Relaxed structures from a DFT study of Ta substituting for Cu at the (112)[1-10] symmetric tilt grain boundary in θ-CuAl2

They can include metastable forms and reference structures, such as a clean host or a free molecule. Learned potentials proposed many of the starting structures, and made any amorphous part.

A periodic cell (Al92Cu45Ta), relaxed in r2SCAN with the first 26 atoms held:
138
Lattice="8.4873 4.8752 0 0 9.7504 0 0 0 24.1337" pbc="T T T"
Cu 2.206 10.492 0.028
Al 5.259 6.214 0.235
Cu 5.397 8.657 0.212
Al 5.373 11.349 0.301
Al 1.018 3.475 0.866
Al 1.043 8.431 1.056
Cu 7.33 7.245 1.544
Cu 3.241 7.186 1.645
Cu 7.439 12.091 1.563
Cu 3.236 2.311 1.651
Al 3.938 4.649 1.85
Al 6.684 4.675 1.794
Al 3.839 9.618 1.832
Al 6.823 9.653 1.849
Cu 1.075 7.252 22.241
Cu 5.279 7.357 22.188
Al 4.603 9.841 22.171
Cu 5.276 12.266 22.185
Cu 1.073 2.346 22.286
Al 7.438 8.477 22.813
Al 7.352 13.242 23.09
Al 3.236 3.047 23.456
Al 3.141 7.976 23.458
Al 8.261 5.855 23.911
Al 8.46 10.733 23.936
Cu 2.489 5.522 24.067
Al 1.098 1.105 2.4
Al 1.144 5.879 2.389
Al 5.331 7.3 3.085
Al 5.354 12.137 3.067
Cu 7.469 6.052 3.73
Al 2.441 3.547 3.827
Cu 3.25 6.013 3.806
Al 2.453 8.412 3.821
Al 8.277 8.438 3.761
Cu 3.241 10.908 3.826
Cu 7.506 10.942 3.79
Al 8.274 13.339 3.756
Al 5.376 4.742 4.453
Al 5.376 9.619 4.456
Al 1.122 1.242 5.206
Al 1.146 6.113 5.212
Cu 7.507 4.855 5.822
Al 6.75 7.299 5.842
Cu 7.512 9.744 5.849
Al 4.034 2.401 5.884
Cu 3.266 4.834 5.896
Al 4.029 7.267 5.876
Cu 3.262 9.706 5.877
Al 6.739 12.178 5.867
Al 1.155 3.591 6.519
Al 1.134 8.462 6.507
Al 5.411 4.91 7.273
Al 5.38 9.829 7.273
Al 8.34 6.158 7.861
Cu 3.247 8.506 7.945
Cu 7.53 8.56 7.903
Al 2.493 10.982 7.942
Cu 7.548 13.406 7.927
Cu 3.28 3.642 7.99
Al 2.482 6.091 7.973
Al 8.297 11.031 7.971
Al 5.407 7.285 8.558
Al 5.416 12.173 8.65
Al 1.169 3.834 9.335
Al 1.144 8.663 9.333
Al 6.894 5.038 9.807
Al 6.725 9.824 9.843
Al 4.093 4.875 9.974
Al 3.875 9.699 9.986
Cu 3.27 2.407 10.108
Cu 3.263 7.281 10.078
Cu 7.565 7.424 10.051
Cu 7.419 12.227 10.232
Al 1.194 1.407 11.012
Al 1.156 6.223 10.954
Al 5.47 6.863 11.265
Al 5.194 11.375 11.464
Al 0.052 3.893 11.839
Al 0.108 8.821 11.85
Ta 5.857 4.189 12.05
Cu 3.376 5.871 12.248
Cu 6.105 9.145 12.166
Al 3.185 8.345 12.286
Al 3.121 3.277 12.39
Al 7.434 11.255 12.883
Al 7.418 6.19 13.126
Cu 1.046 2.514 13.605
Cu 1.107 7.402 13.606
Cu 5.194 7.336 13.696
Al 1.614 5.006 13.829
Al 1.76 9.906 13.842
Cu 5.147 12.201 13.869
Al 4.467 9.88 13.989
Al 4.393 4.959 14.227
Al 7.296 8.716 14.454
Al 7.276 13.546 14.5
Al 3.052 2.433 15.224
Al 3.114 7.309 15.175
Al 0.213 1.285 15.826
Cu 0.926 3.703 15.83
Al 0.198 6.182 15.813
Cu 0.958 8.563 15.799
Cu 5.206 8.55 15.916
Cu 5.225 3.647 16.029
Al 6.047 6.194 15.986
Al 6.016 11.023 15.95
Al 3.084 4.974 16.598
Al 3.089 9.82 16.558
Al 7.333 8.514 17.292
Al 7.361 13.38 17.316
Al 1.733 2.449 17.919
Cu 0.977 4.887 17.928
Al 1.726 7.33 17.916
Cu 0.976 9.765 17.913
Cu 5.219 4.912 18.036
Al 4.443 7.349 18.005
Cu 5.223 9.787 18.003
Al 4.427 12.212 18.051
Al 7.355 6.168 18.612
Al 7.354 11.036 18.601
Al 3.106 4.831 19.406
Al 3.097 9.712 19.363
Cu 0.98 1.22 20.017
Al 0.19 3.596 19.998
Cu 0.984 6.097 20.007
Al 0.207 8.487 20.007
Al 6.032 3.666 20.08
Cu 5.24 6.142 20.082
Al 6.016 8.546 20.069
Cu 5.25 10.99 20.09
Al 3.114 2.481 20.699
Al 3.115 7.38 20.686
Al 7.37 5.94 21.392
Al 7.39 10.923 21.407
Al 1.715 4.742 21.915
Al 1.745 9.653 21.927
Al 4.533 4.927 22.096

A periodic cell (Al92Cu45Ta), relaxed in r2SCAN with the first 26 atoms held:
138
Lattice="8.4873 4.8752 0 0 9.7504 0 0 0 24.1337" pbc="T T T"
Cu 2.206 10.492 0.028
Al 5.259 6.214 0.235
Cu 5.397 8.657 0.212
Al 5.373 11.349 0.301
Al 1.018 3.475 0.866
Al 1.043 8.431 1.056
Cu 7.33 7.245 1.544
Cu 3.241 7.186 1.645
Cu 7.439 12.091 1.563
Cu 3.236 2.311 1.651
Al 3.938 4.649 1.85
Al 6.684 4.675 1.794
Al 3.839 9.618 1.832
Al 6.823 9.653 1.849
Cu 1.075 7.252 22.241
Cu 5.279 7.357 22.188
Al 4.603 9.841 22.171
Cu 5.276 12.266 22.185
Cu 1.073 2.346 22.286
Al 7.438 8.477 22.813
Al 7.352 13.242 23.09
Al 3.236 3.047 23.456
Al 3.141 7.976 23.458
Al 8.261 5.855 23.911
Al 8.46 10.733 23.936
Cu 2.489 5.522 24.067
Al 1.102 1.104 2.404
Al 1.145 5.875 2.382
Al 5.333 7.304 3.075
Al 5.355 12.134 3.071
Cu 7.469 6.051 3.738
Al 8.281 13.341 3.75
Al 2.439 3.539 3.819
Cu 3.252 6.018 3.809
Al 2.461 8.417 3.83
Al 8.276 8.436 3.763
Cu 3.246 10.9 3.827
Cu 7.514 10.945 3.782
Al 5.377 4.739 4.448
Al 5.381 9.618 4.455
Al 1.132 1.23 5.205
Al 1.147 6.117 5.206
Cu 7.514 4.871 5.833
Cu 7.512 9.724 5.831
Al 6.741 12.18 5.846
Al 4.033 2.391 5.877
Cu 3.268 4.823 5.883
Al 4.039 7.272 5.885
Al 6.744 7.294 5.856
Cu 3.275 9.71 5.899
Al 1.14 3.575 6.486
Al 1.159 8.464 6.508
Al 5.388 4.962 7.268
Al 5.413 9.779 7.284
Al 8.338 11.041 7.843
Al 2.514 6.104 7.941
Cu 7.547 8.512 7.91
Cu 7.523 13.426 7.9
Cu 3.258 3.623 7.956
Al 8.301 6.14 7.963
Cu 3.298 8.503 7.987
Al 2.509 10.946 7.979
Al 5.412 12.156 8.585
Al 5.432 7.304 8.708
Al 1.141 3.609 9.275
Al 1.163 8.756 9.282
Al 6.713 4.94 9.834
Al 6.894 9.916 9.777
Al 3.834 4.765 10.034
Al 4.085 9.723 10.015
Cu 3.29 2.35 10.079
Cu 3.28 7.3 10.136
Cu 7.486 12.336 10.132
Cu 7.471 7.315 10.225
Al 1.072 6.148 10.436
Al 1.217 1.36 10.995
Al 5.342 11.626 11.362
Al 5.234 6.4 11.493
Al 0.196 3.95 11.823
Al 0.285 8.715 11.818
Ta 5.959 8.949 11.994
Cu 6.348 4.129 12.148
Cu 2.866 5.817 12.16
Al 3.098 3.197 12.358
Al 3.216 8.304 12.4
Al 7.462 6.34 12.883
Al 7.446 11.106 12.995
Cu 1.139 7.327 13.645
Cu 1.056 2.506 13.666
Cu 5.243 12.301 13.732
Al 4.531 4.961 13.918
Cu 5.179 7.317 13.865
Al 1.736 9.911 13.884
Al 1.718 4.924 14.029
Al 4.436 9.964 14.028
Al 7.297 8.714 14.477
Al 7.357 13.578 14.467
Al 3.124 2.477 15.151
Al 3.098 7.297 15.269
Al 0.178 1.273 15.834
Cu 0.956 8.569 15.831
Cu 0.914 3.65 15.884
Cu 5.219 3.703 15.931
Al 0.176 6.177 15.865
Al 5.986 6.173 15.945
Cu 5.205 8.593 15.962
Al 6.014 11.079 15.957
Al 3.088 4.949 16.573
Al 3.097 9.871 16.558
Al 7.316 8.518 17.317
Al 7.344 13.395 17.297
Al 1.743 2.441 17.942
Cu 0.974 4.889 17.942
Al 1.733 7.328 17.936
Cu 0.979 9.761 17.93
Cu 5.217 4.921 17.996
Al 4.443 7.364 18.024
Cu 5.216 9.807 18.027
Al 4.442 12.234 17.999
Al 7.352 6.172 18.597
Al 7.351 11.044 18.617
Al 3.102 4.84 19.387
Al 3.101 9.718 19.38
Cu 0.977 1.219 20.018
Al 0.187 3.599 20.007
Cu 0.976 6.1 20.021
Al 0.197 8.484 20.013
Al 6.019 3.671 20.058
Cu 5.241 6.134 20.071
Al 6.017 8.556 20.084
Cu 5.238 11.011 20.093
Al 3.11 2.491 20.694
Al 3.117 7.376 20.689
Al 7.369 5.929 21.387
Al 7.38 10.928 21.415
Al 1.714 4.744 21.918
Al 1.748 9.65 21.927
Al 4.537 4.927 22.093

A periodic cell (Al92Cu45Ta), relaxed in r2SCAN with the first 26 atoms held:
138
Lattice="8.4873 4.8752 0 0 9.7504 0 0 0 24.1337" pbc="T T T"
Cu 2.206 10.492 0.028
Al 5.259 6.214 0.235
Cu 5.397 8.657 0.212
Al 5.373 11.349 0.301
Al 1.018 3.475 0.866
Al 1.043 8.431 1.056
Cu 7.33 7.245 1.544
Cu 3.241 7.186 1.645
Cu 7.439 12.091 1.563
Cu 3.236 2.311 1.651
Al 3.938 4.649 1.85
Al 6.684 4.675 1.794
Al 3.839 9.618 1.832
Al 6.823 9.653 1.849
Cu 1.075 7.252 22.241
Cu 5.279 7.357 22.188
Al 4.603 9.841 22.171
Cu 5.276 12.266 22.185
Cu 1.073 2.346 22.286
Al 7.438 8.477 22.813
Al 7.352 13.242 23.09
Al 3.236 3.047 23.456
Al 3.141 7.976 23.458
Al 8.261 5.855 23.911
Al 8.46 10.733 23.936
Cu 2.489 5.522 24.067
Al 1.081 1.106 2.395
Al 1.13 5.872 2.38
Al 5.322 7.302 3.069
Al 5.356 12.133 3.064
Cu 7.448 6.055 3.734
Al 2.42 3.542 3.807
Cu 3.228 6.016 3.791
Al 2.438 8.418 3.803
Al 8.257 8.435 3.775
Cu 3.225 10.912 3.803
Cu 7.501 10.937 3.795
Al 8.258 13.342 3.757
Al 5.352 4.745 4.441
Al 5.373 9.621 4.436
Al 1.096 1.245 5.187
Al 1.129 6.104 5.204
Cu 7.467 4.864 5.821
Al 4.042 7.274 5.817
Cu 3.256 9.727 5.843
Al 6.69 12.193 5.836
Al 4.014 2.41 5.864
Cu 3.237 4.811 5.862
Al 6.726 7.294 5.868
Cu 7.499 9.719 5.864
Al 1.095 8.479 6.434
Al 1.124 3.559 6.512
Al 5.347 4.938 7.295
Al 5.408 9.811 7.25
Al 2.506 6.111 7.841
Al 8.256 11.056 7.849
Al 8.229 6.131 7.943
Cu 3.238 8.508 7.855
Al 2.468 11.001 7.887
Cu 7.462 13.464 7.928
Cu 3.262 3.645 7.981
Cu 7.52 8.499 7.961
Al 5.415 7.294 8.582
Al 5.389 12.158 8.629
Al 1.131 8.901 9.153
Al 1.149 3.432 9.289
Al 4.14 9.799 9.746
Al 6.924 9.847 9.906
Cu 3.229 7.45 9.983
Cu 3.297 2.328 10.101
Al 3.871 4.818 10.086
Al 6.782 4.923 10.053
Al 1.115 6.078 10.13
Cu 7.493 12.29 10.098
Cu 7.528 7.356 10.348
Al 1.285 1.321 11.211
Al 5.29 6.753 11.302
Al 5.361 11.57 11.433
Al 0.817 8.319 11.67
Al 0.407 4.159 11.919
Al 3.53 8.722 12.125
Cu 6.35 9.088 12.148
Ta 2.773 6.133 12.251
Cu 6.902 13.444 12.285
Al 3.121 3.305 12.375
Al 7.469 6.134 12.885
Al 7.354 11.066 13.362
Cu 5.228 7.416 13.649
Cu 1.043 2.442 13.672
Al 4.805 4.989 13.662
Cu 5.209 12.328 13.77
Cu 0.952 7.334 13.863
Al 1.861 9.876 13.893
Al 4.641 9.976 13.992
Al 1.772 4.891 14.219
Al 7.38 8.52 14.49
Al 7.381 13.632 14.637
Al 3.155 7.264 15.027
Al 3.123 2.446 15.204
Al 0.215 1.248 15.874
Cu 5.21 3.77 15.909
Al 5.995 6.174 15.891
Cu 5.238 8.548 15.899
Cu 1.04 8.566 15.902
Cu 0.951 3.614 15.966
Al 0.147 6.164 16.004
Al 5.989 11.107 15.975
Al 3.131 9.831 16.539
Al 3.115 5.004 16.65
Al 7.324 8.494 17.325
Al 7.35 13.401 17.367
Al 1.773 2.428 17.987
Cu 0.981 4.867 18.008
Cu 5.242 4.912 18.019
Al 1.777 7.315 17.984
Al 4.473 7.348 17.983
Cu 1.005 9.751 17.961
Cu 5.225 9.788 17.989
Al 4.464 12.245 17.994
Al 7.37 6.161 18.618
Al 7.365 11.025 18.622
Al 3.123 4.844 19.417
Al 3.124 9.708 19.379
Cu 0.997 1.212 20.035
Al 0.182 3.584 20.038
Al 0.207 8.478 20.038
Al 6.034 3.669 20.071
Cu 0.984 6.098 20.05
Cu 5.252 6.138 20.074
Al 6.015 8.552 20.076
Cu 5.249 10.996 20.078
Al 3.121 2.484 20.708
Al 3.126 7.374 20.705
Al 7.373 5.94 21.393
Al 7.381 10.923 21.421
Al 1.716 4.739 21.93
Al 1.756 9.652 21.937
Al 4.536 4.928 22.096

A periodic cell (Al92Cu45Ta), relaxed in r2SCAN with the first 26 atoms held:
138
Lattice="8.4873 4.8752 0 0 9.7504 0 0 0 24.1337" pbc="T T T"
Cu 2.206 10.492 0.028
Al 5.259 6.214 0.235
Cu 5.397 8.657 0.212
Al 5.373 11.349 0.301
Al 1.018 3.475 0.866
Al 1.043 8.431 1.056
Cu 7.33 7.245 1.544
Cu 3.241 7.186 1.645
Cu 7.439 12.091 1.563
Cu 3.236 2.311 1.651
Al 3.938 4.649 1.85
Al 6.684 4.675 1.794
Al 3.839 9.618 1.832
Al 6.823 9.653 1.849
Cu 1.075 7.252 22.241
Cu 5.279 7.357 22.188
Al 4.603 9.841 22.171
Cu 5.276 12.266 22.185
Cu 1.073 2.346 22.286
Al 7.438 8.477 22.813
Al 7.352 13.242 23.09
Al 3.236 3.047 23.456
Al 3.141 7.976 23.458
Al 8.261 5.855 23.911
Al 8.46 10.733 23.936
Cu 2.489 5.522 24.067
Al 1.088 1.111 2.406
Al 1.134 5.881 2.388
Al 5.323 7.311 3.082
Al 5.355 12.14 3.074
Cu 7.453 6.063 3.738
Al 2.427 3.554 3.825
Cu 3.238 6.02 3.801
Al 2.447 8.423 3.814
Al 8.26 8.445 3.788
Cu 3.233 10.921 3.82
Cu 7.499 10.942 3.79
Al 8.259 13.348 3.761
Al 5.361 4.753 4.454
Al 5.369 9.632 4.458
Al 1.104 1.266 5.205
Al 1.126 6.105 5.21
Cu 7.49 4.883 5.832
Al 4.02 2.419 5.889
Cu 3.239 4.842 5.888
Al 4.028 7.286 5.856
Al 6.742 7.312 5.888
Cu 3.248 9.742 5.869
Cu 7.493 9.748 5.871
Al 6.722 12.195 5.859
Al 1.116 8.469 6.436
Al 1.119 3.594 6.555
Al 5.368 4.959 7.282
Al 5.389 9.841 7.299
Cu 3.288 8.546 7.911
Al 8.304 11.077 7.936
Cu 7.471 13.477 7.929
Cu 3.238 3.671 7.977
Al 2.49 6.125 7.965
Al 8.24 6.166 7.996
Cu 7.526 8.565 7.972
Al 2.468 11.008 7.969
Al 5.417 7.3 8.567
Al 5.388 12.196 8.604
Al 1.162 8.727 9.099
Al 1.125 3.84 9.39
Al 6.813 9.918 9.871
Al 6.748 4.94 10.047
Cu 3.273 7.347 10.027
Al 3.996 9.747 9.997
Cu 3.302 2.415 10.081
Al 3.934 4.852 10.057
Cu 7.497 12.315 10.126
Cu 7.46 7.442 10.247
Al 1.152 6.283 10.739
Al 1.199 1.599 10.985
Al 5.317 6.782 11.292
Al 5.346 11.653 11.384
Al 0.603 8.934 11.554
Al 0.119 4.174 12.006
Cu 6.037 9.108 12.026
Cu 3.195 5.901 12.275
Al 3.275 8.381 12.289
Cu 6.899 13.388 12.347
Al 3.126 3.24 12.352
Al 7.502 6.141 12.805
Al 7.185 10.957 13.381
Ta 1.037 7.267 13.479
Cu 1.036 2.504 13.612
Al 5.014 4.918 13.6
Cu 5.248 7.358 13.682
Cu 5.139 12.27 13.759
Al 1.819 9.915 13.886
Al 4.568 9.908 13.95
Al 1.925 4.88 14.108
Al 7.352 8.441 14.501
Al 7.393 13.537 14.664
Al 3.094 2.415 15.169
Al 3.168 7.251 15.201
Cu 1.041 8.542 15.848
Al 0.216 1.25 15.897
Cu 0.978 3.598 15.92
Cu 5.226 3.705 15.903
Al 0.198 6.114 15.851
Al 5.986 6.138 15.882
Cu 5.226 8.528 15.899
Al 5.987 11.043 15.97
Al 3.121 4.936 16.636
Al 3.131 9.82 16.575
Al 7.345 8.487 17.303
Al 7.351 13.38 17.383
Al 1.767 2.419 17.974
Cu 0.988 4.874 17.954
Cu 5.233 4.893 18
Al 1.737 7.301 17.968
Al 4.456 7.334 17.971
Cu 0.997 9.725 17.951
Cu 5.242 9.767 17.996
Al 4.454 12.215 17.993
Al 7.365 6.155 18.616
Al 7.38 11 18.6
Al 3.116 4.819 19.411
Al 3.126 9.712 19.378
Cu 0.992 1.208 20.025
Al 0.194 3.585 20.01
Cu 0.988 6.081 20.035
Al 0.21 8.47 20.038
Al 6.034 3.66 20.061
Cu 5.245 6.128 20.061
Al 6.024 8.539 20.075
Cu 5.26 10.987 20.078
Al 3.122 2.472 20.708
Al 3.122 7.369 20.688
Al 7.371 5.938 21.392
Al 7.388 10.92 21.413
Al 1.716 4.733 21.925
Al 1.755 9.655 21.934
Al 4.539 4.927 22.089

A periodic cell (Al92Cu45Ta), relaxed in r2SCAN with the first 26 atoms held:
138
Lattice="8.4873 4.8752 0 0 9.7504 0 0 0 24.1337" pbc="T T T"
Cu 2.206 10.492 0.028
Al 5.259 6.214 0.235
Cu 5.397 8.657 0.212
Al 5.373 11.349 0.301
Al 1.018 3.475 0.866
Al 1.043 8.431 1.056
Cu 7.33 7.245 1.544
Cu 3.241 7.186 1.645
Cu 7.439 12.091 1.563
Cu 3.236 2.311 1.651
Al 3.938 4.649 1.85
Al 6.684 4.675 1.794
Al 3.839 9.618 1.832
Al 6.823 9.653 1.849
Cu 1.075 7.252 22.241
Cu 5.279 7.357 22.188
Al 4.603 9.841 22.171
Cu 5.276 12.266 22.185
Cu 1.073 2.346 22.286
Al 7.438 8.477 22.813
Al 7.352 13.242 23.09
Al 3.236 3.047 23.456
Al 3.141 7.976 23.458
Al 8.261 5.855 23.911
Al 8.46 10.733 23.936
Cu 2.489 5.522 24.067
Al 1.088 1.102 2.397
Al 1.128 5.88 2.381
Al 5.322 7.285 3.082
Al 5.346 12.099 3.072
Cu 7.454 6.021 3.715
Al 8.253 13.294 3.746
Al 2.414 3.525 3.823
Cu 3.228 5.999 3.805
Al 2.43 8.394 3.821
Al 8.251 8.401 3.772
Cu 3.204 10.878 3.835
Cu 7.491 10.893 3.795
Al 5.334 4.713 4.407
Al 5.338 9.598 4.463
Al 1.077 1.184 5.217
Al 1.104 6.058 5.196
Cu 7.441 4.792 5.784
Al 6.697 7.242 5.813
Al 6.678 12.09 5.809
Al 3.992 2.355 5.895
Cu 3.212 4.796 5.886
Al 3.987 7.238 5.907
Cu 7.465 9.641 5.862
Cu 3.22 9.667 5.896
Al 1.106 3.548 6.515
Al 1.092 8.406 6.496
Al 5.32 4.866 7.183
Al 5.353 9.71 7.289
Al 8.219 6.011 7.796
Cu 7.46 13.271 7.835
Al 8.25 10.95 7.884
Cu 3.215 3.599 7.984
Al 2.426 6.063 7.976
Cu 7.5 8.437 7.968
Cu 3.199 8.476 7.988
Al 2.429 10.964 7.976
Al 5.366 7.193 8.645
Al 5.366 12.058 8.588
Al 1.031 8.742 9.282
Al 1.153 3.814 9.37
Al 6.443 4.78 9.635
Al 6.829 9.773 9.899
Al 3.972 9.746 9.974
Cu 3.307 2.399 10.12
Al 3.743 4.856 10.124
Cu 3.16 7.319 10.109
Cu 7.442 12.246 10.135
Ta 7.682 7.033 10.283
Al 1.035 6.351 11.011
Al 1.546 1.422 11.436
Al 5.292 6.774 11.363
Al 5.372 11.598 11.405
Al 0.051 8.995 11.771
Al 0.143 3.984 11.942
Cu 6.117 4.341 12.003
Cu 6.126 9.1 12.097
Cu 3.143 6.117 12.348
Al 3.179 8.563 12.256
Al 3.254 3.393 12.408
Al 7.447 6.421 13.041
Al 7.471 11.152 13.137
Cu 1.119 7.514 13.558
Cu 1.167 2.612 13.728
Cu 5.307 12.42 13.726
Cu 5.202 7.517 13.759
Al 1.693 5.069 13.936
Al 1.825 10.004 13.931
Al 4.596 10.048 13.917
Al 4.653 5.117 13.972
Al 7.414 13.709 14.415
Al 7.379 8.767 14.528
Al 3.221 2.575 15.214
Al 3.136 7.42 15.159
Cu 1.026 8.646 15.819
Al 0.241 1.378 15.859
Cu 1.048 3.767 15.901
Cu 5.313 3.812 15.92
Al 0.257 6.258 15.864
Al 6.076 6.303 15.929
Cu 5.249 8.687 15.915
Al 6.074 11.155 15.909
Al 3.163 5.1 16.568
Al 3.149 9.943 16.56
Al 7.39 8.579 17.308
Al 7.412 13.452 17.287
Al 1.784 7.395 17.936
Cu 1.028 9.828 17.927
Al 1.81 2.507 17.965
Cu 1.029 4.956 17.956
Cu 5.277 4.98 17.998
Al 4.492 7.419 17.991
Cu 5.274 9.86 17.997
Al 4.508 12.3 17.973
Al 7.397 6.228 18.608
Al 7.396 11.107 18.613
Al 3.151 4.875 19.391
Al 3.139 9.747 19.377
Cu 1.014 1.254 20.027
Al 0.21 3.635 20.002
Cu 1.014 6.135 20.025
Al 0.222 8.518 19.999
Al 6.051 3.7 20.066
Cu 5.27 6.173 20.067
Al 6.037 8.587 20.082
Cu 5.265 11.033 20.076
Al 3.13 2.521 20.696
Al 3.139 7.408 20.696
Al 7.389 5.938 21.387
Al 7.398 10.932 21.407
Al 1.723 4.753 21.92
Al 1.758 9.66 21.927
Al 4.536 4.933 22.079

A periodic cell (Al92Cu45Ta), relaxed in r2SCAN with the first 26 atoms held:
138
Lattice="8.4873 4.8752 0 0 9.7504 0 0 0 24.1337" pbc="T T T"
Cu 2.206 10.492 0.028
Al 5.259 6.214 0.235
Cu 5.397 8.657 0.212
Al 5.373 11.349 0.301
Al 1.018 3.475 0.866
Al 1.043 8.431 1.056
Cu 7.33 7.245 1.544
Cu 3.241 7.186 1.645
Cu 7.439 12.091 1.563
Cu 3.236 2.311 1.651
Al 3.938 4.649 1.85
Al 6.684 4.675 1.794
Al 3.839 9.618 1.832
Al 6.823 9.653 1.849
Cu 1.075 7.252 22.241
Cu 5.279 7.357 22.188
Al 4.603 9.841 22.171
Cu 5.276 12.266 22.185
Cu 1.073 2.346 22.286
Al 7.438 8.477 22.813
Al 7.352 13.242 23.09
Al 3.236 3.047 23.456
Al 3.141 7.976 23.458
Al 8.261 5.855 23.911
Al 8.46 10.733 23.936
Cu 2.489 5.522 24.067
Al 1.085 1.107 2.393
Al 1.131 5.881 2.38
Al 5.322 7.305 3.068
Al 5.344 12.133 3.064
Cu 7.45 6.054 3.722
Al 2.416 3.551 3.814
Cu 3.228 6.022 3.793
Al 2.432 8.424 3.812
Al 8.256 8.442 3.77
Cu 3.214 10.912 3.814
Cu 7.49 10.946 3.779
Al 8.258 13.341 3.761
Al 5.344 4.744 4.438
Al 5.343 9.632 4.443
Al 1.087 1.253 5.201
Al 1.115 6.127 5.206
Cu 7.467 4.863 5.809
Al 6.698 7.307 5.81
Cu 7.465 9.748 5.826
Al 6.691 12.182 5.838
Al 3.994 2.41 5.871
Cu 3.226 4.839 5.865
Al 3.99 7.287 5.86
Cu 3.22 9.729 5.864
Al 1.103 3.619 6.518
Al 1.101 8.492 6.523
Al 5.345 4.929 7.257
Al 5.344 9.83 7.271
Al 2.434 6.107 7.922
Al 8.267 6.132 7.854
Cu 3.209 8.546 7.928
Cu 7.475 8.568 7.873
Al 2.443 10.997 7.941
Al 8.262 11.024 7.899
Cu 7.484 13.437 7.901
Cu 3.212 3.668 7.953
Al 5.344 7.297 8.479
Al 5.349 12.181 8.552
Al 1.082 3.817 9.37
Al 1.107 8.781 9.4
Al 6.695 4.978 9.864
Cu 7.541 7.339 9.92
Al 6.788 9.872 9.892
Cu 3.142 7.335 10.007
Al 3.936 9.845 9.951
Cu 7.52 12.257 10.035
Cu 3.138 2.449 10.065
Al 3.87 4.89 10.05
Al 1.06 6.155 10.826
Al 1.068 1.435 11.094
Al 5.377 7.096 11.098
Al 5.351 12.079 11.234
Cu 5.442 9.622 11.931
Al 8.27 13.646 11.909
Cu 5.566 4.789 12.111
Al 7.68 8.42 12.116
Al 3.074 8.485 12.222
Al 3.096 3.334 12.344
Cu 3.154 6.02 12.269
Al 7.344 11.083 12.878
Al 7.405 6.025 13.415
Cu 1.029 2.511 13.575
Al 1.286 4.933 13.557
Cu 1.042 7.38 13.556
Ta 5.255 7.489 13.651
Cu 5.209 12.355 13.672
Al 1.531 9.886 13.815
Al 4.286 10.027 14.088
Al 4.309 5.04 14.224
Al 7.361 13.32 14.552
Al 7.369 8.793 14.715
Al 3.117 2.488 15.127
Al 3.084 7.318 15.248
Cu 1.037 3.682 15.842
Al 0.294 6.139 15.825
Cu 1.01 8.533 15.846
Al 0.266 1.288 15.922
Cu 5.257 3.654 15.963
Al 6.068 6.201 15.956
Cu 5.22 8.642 15.98
Al 6.068 11.074 15.982
Al 3.094 9.895 16.615
Al 3.117 4.959 16.657
Al 7.379 13.375 17.327
Al 7.381 8.528 17.415
Al 1.783 7.323 17.939
Al 1.796 2.45 17.961
Cu 1.014 4.88 17.959
Cu 5.255 4.92 18.007
Al 4.489 7.364 18.038
Cu 0.999 9.745 17.951
Cu 5.247 9.802 18.046
Al 4.474 12.234 18.029
Al 7.368 6.15 18.605
Al 7.392 11.049 18.644
Al 3.143 4.825 19.425
Al 3.119 9.72 19.404
Cu 0.99 1.214 20.028
Al 0.206 3.594 20.01
Cu 1.016 6.097 20.024
Al 0.214 8.474 20.025
Al 6.042 3.674 20.077
Cu 5.261 6.133 20.085
Al 6.037 8.555 20.103
Cu 5.262 11.007 20.095
Al 3.12 2.482 20.714
Al 3.133 7.375 20.697
Al 7.381 5.924 21.395
Al 7.398 10.926 21.419
Al 1.725 4.743 21.923
Al 1.752 9.649 21.935
Al 4.542 4.92 22.098
